Simulation summary

- ScCu2Si2 (space group No. 139): r²SCAN share of sunlight that a flat surface absorbs 45 %, plasmonic quality −ε1/ε2 at 633 nm 0.00, reflectance at 633 nm 54 %, contrast of the reflectance between polarisations at 633 nm 5 points, ratio of the second-greatest to the greatest of the three principal plasma energies 1
- MAX-phase Hf2SnN: r²SCAN+rVV10 share of sunlight that a flat surface absorbs 38 %, plasmonic quality −ε1/ε2 at 633 nm 0.00, reflectance at 633 nm 50 %
- BaPtGa (space group No. 198): r²SCAN share of sunlight that a flat surface absorbs 54 %, plasmonic quality −ε1/ε2 at 633 nm 0.00, reflectance at 633 nm 38 %, transmittance of daylight through a film 10 nm thick 29 %, contrast of the reflectance between polarisations at 633 nm 0 points, mean ε2 of the transitions between bands from 800 to 2500 nm 15.7
- LiAgAu2 (space group No. 123): r²SCAN share of sunlight that a flat surface absorbs 19 %, plasmonic quality −ε1/ε2 at 633 nm 3.08, reflectance at 633 nm 86 %, transmittance of daylight through a film 10 nm thick 52 %, contrast of the reflectance between polarisations at 633 nm 17 points, ratio of the second-greatest to the greatest of the three principal plasma energies 1
- Na6Li2Hg (space group No. 139): r²SCAN share of sunlight that a flat surface absorbs 8 %, plasmonic quality −ε1/ε2 at 555 nm 5.78, reflectance at 555 nm 90 %, transmittance of daylight through a film 10 nm thick 70 %, contrast of the reflectance between polarisations at 555 nm 2 points, ratio of the second-greatest to the greatest of the three principal plasma energies 1
- Ag44O15 (space group No. 10): r²SCAN share of sunlight that a flat surface absorbs 60 %, transmittance of daylight through a film 200 nm thick 0.0 %, ratio of the second-greatest to the greatest of the three principal plasma energies 0.68, reflectance at 555 nm 38 %, plasmonic quality −ε1/ε2 at 555 nm 0.00, contrast of the reflectance between polarisations at 555 nm 2 points
- LiMg2Sn (space group I4/mmm): r²SCAN share of sunlight that a flat surface absorbs 39 %, plasmonic quality −ε1/ε2 at 250 nm 2.17, reflectance at 250 nm 75 %, transmittance of daylight through a film 10 nm thick 13 %
- LiMgAgSn (space group No. 216): r²SCAN share of sunlight that a flat surface absorbs 43 %, plasmonic quality −ε1/ε2 at 250 nm 1.83, reflectance at 250 nm 72 %, transmittance of daylight through a film 10 nm thick 8 %, contrast of the reflectance between polarisations at 250 nm 0 points, ratio of the second-greatest to the greatest of the three principal plasma energies 1
- SrIn3 (space group No. 221): r²SCAN share of sunlight that a flat surface absorbs 17 %, plasmonic quality −ε1/ε2 at 633 nm 1.79, reflectance at 633 nm 83 %, transmittance of daylight through a film 10 nm thick 26 %, contrast of the reflectance between polarisations at 633 nm 0 points, ratio of the second-greatest to the greatest of the three principal plasma energies 1
- LiMgCd (space group No. 63): r²SCAN share of sunlight that a flat surface absorbs 31 %, plasmonic quality −ε1/ε2 at 350 nm 1.86, reflectance at 350 nm 77 %, transmittance of daylight through a film 10 nm thick 17 %, contrast of the reflectance between polarisations at 350 nm 8 points
- Cu5Zn4Ga (space group No. 129): r²SCAN share of sunlight that a flat surface absorbs 22 %, plasmonic quality −ε1/ε2 at 800 nm 7.54, reflectance at 800 nm 95 %, transmittance of daylight through a film 10 nm thick 37 %, contrast of the reflectance between polarisations at 800 nm 1 points, ratio of the second-greatest to the greatest of the three principal plasma energies 1
- Lu2Ni3B6 (space group No. 65): r²SCAN share of sunlight that a flat surface absorbs 43 %, plasmonic quality −ε1/ε2 at 633 nm 0.24, reflectance at 633 nm 59 %